formula & symmetry & method & magnetic moment per atom [Bohr magnetons per atom] \\
\hline
Na₂Si₂S₅ & Cmcm & r²SCAN+rVV10 & 0.0 \\